DFT results

crystal & case & functional & remark & energy relative to 0.5 rock-salt MgO + 0.5 wurtzite ZnO [meV per formula unit] \\
\hline
(111)-oriented rock-salt MgO/ZnO superlattice & 2 and 2 cation planes in turn, stress-free & DFT-LDA & not checked against measurements & 105.5 \\